Cs2PaSnTe4 (cesium protactinium tin telluride) in P2/m | HSE06 | calculated E_g^dir 1.46 eV